Simulation summary

According to BEEF-vdW, chalcopyrite LiGaTe₂ (I-42d) has an energy of formation of -0.64 eV/atom.